{"compound": "CuCl* + H* → Cu* + HCl* on Cu(111)", "method": "optB88-vdW//rev-vdW-DF2", "remark": "the same calculation in rev-vdW-DF2 missed its lab check; only an estimate, as no saddle converged", "activation barrier from the separately adsorbed reactants [eV]": 1.15}
{"compound": "elementary step cyclo[C(CH2)CHCHCHCH]* + O* -> cyclo[C(CH)CHCHCHCH]* + OH* on the Ir(111) surface", "method": "rev-vdW-DF2", "remark": "this method missed its lab check", "activation barrier from the separately adsorbed reactants [eV]": 1.56}
{"compound": "reaction Ru(C6H6)(chd)* + O* → Ru(chd)* + cyclo[CH(O)CHCHCHCHCH]* on Ru(0001)", "system": "chd: 1,3-cyclohexadiene", "method": "r²SCAN+rVV10//rev-vdW-DF2", "remark": "the same calculation in rev-vdW-DF2 missed its lab check; the path may rise further; only an estimate, as no saddle converged", "activation barrier from the separately adsorbed reactants [eV]": 1.29}
{"compound": "the reaction HI* + Br* → HBr* + I* on Mo(110)", "method": "r²SCAN+rVV10//rev-vdW-DF2", "remark": "the same calculation in rev-vdW-DF2 missed its lab check", "activation barrier from the separately adsorbed reactants [eV]": 0.21}